DFT results

1. slab model of the orthorhombic Pca21 HfO2 (011) surface (free-standing, 8 cation layers), polar axis: c, adsorbed H2O: 1 per face, cell area: 37 Å²: LDA on r2SCAN+rVV10 geometries (remark: the same calculation in r2SCAN+rVV10 missed its lab check; includes the effect of the field from its faces' net charge; the bare film is only metastable; it may have no barrier to the lower form; only metastable) binding energy per adsorbed H2O relative to the pristine film (negative for favorable binding) -2.210 eV
2. slab model of the orthorhombic Pca21 ZrO2 (010) surface (free-standing, 6 cation layers), polar axis: c, adsorbed H2O: 1 per face, cell area: 27 Å²: LDA on r2SCAN+rVV10 geometries (remark: the same calculation in r2SCAN+rVV10 missed its lab check; the bare film is only metastable) binding energy per adsorbed H2O relative to the pristine film (negative for favorable binding) -2.130 eV
3. substrate-free Hf0.5Zr0.5O2 film 8 cation layers thick, cut parallel to the (100) plane of the tetragonal P42/nmc crystal, 1 H2O adsorbed on each side of the slab per 37 Å² cell, Hf and Zr on alternating planes, indexed to a 3.6 × 3.6 × 5.2 Å bulk cell: r2SCAN on r2SCAN+rVV10 geometries (remark: the same calculation in r2SCAN+rVV10 missed its lab check; the bare film is only metastable; it may have no barrier to the lower form; only metastable) binding energy per adsorbed H2O relative to the pristine film (negative for favorable binding) -2.171 eV